First-principles data

Task: estimate the PBEsol result for B1 MgO with 8 substitutional Be on the Mg sublattice per 16-formula-unit supercell (one special quasirandom structure, stress-free) (remark: not checked against measurements; the rock-salt cell is probably only metastable; the rock-salt cell is far from its ideal form).
Answer: energy with respect to 0.5 rock-salt MgO + 0.5 wurtzite BeO 355.4 meV per formula unit